Computed values

PBEsol+DMFT predicts that Ti4TaC5 [I4/m] (on the lattice of Zr4TaC5) has a highest long-lived on-site d-electron moment in the paramagnetic (PM) phase of 0.061 μB, a max. instantaneous d moment of 1.484 μB and a quasiparticle mass enhancement of 1.070.